According to PBEsol+DMFT, RuNi6Zn (space group P4/mmm) has a largest local d moment surviving at long times in the paramagnet of 0.411 μ_B and a largest instantaneous d-shell moment m_inst of 1.564 μ_B.
According to HSE12s, Cd replacing Mg (CdMg) (next to 12 Mg) in Mg3Sc2Ru (space group P4/mmm) (1 out of 27) has a DOS near EF (about ±0.4 eV) of 0.352 states/eV per atom.